First-principles data

| Formula | Space group | Method | Result |
|---|---|---|---|
| TaNbO2Br4 | P1 | DFT-HSE06 | theoretical Eg (direct) 1.94 eV |
| tetragonal thallium gallium ditelluride | I4/mcm | r2SCAN+rVV10 | net magnetization 0.00 Bohr magnetons per atom |
| trigonal strontium metaniobate | P-3 | DFT-r2SCAN | ΔEf -3.10 eV atom⁻¹ |
| tetragonal Hg3Sr | P4/mbm | r2SCAN+rVV10 | maximum directional plasma frequency ωp,max 5.76 eV; plasma frequency anisotropy (ωp,max − ωp,min) 1.06 eV |